Calculated properties

1. bismuth metasilicate (space group Cmc2₁), antimony on the silicon site (SbSi), 1 out of 4: evGW0@r²SCAN computed highest occupied to lowest unoccupied eigenvalue gap 1.774 eV